Simulation summary

| Compound | Case | Theory | Remark | Hole effective mass m_h* harmonically averaged over directions [m_e] | expt. |
|---|---|---|---|---|---|
| anatase (TiO2) | at 2.5 GPa | GFN1-xTB (tight binding) | doubtful | 1.169 | TiO2 (anatase, I41/amd) at ambient pressure: hole mass 0.8 m_e (298 K) |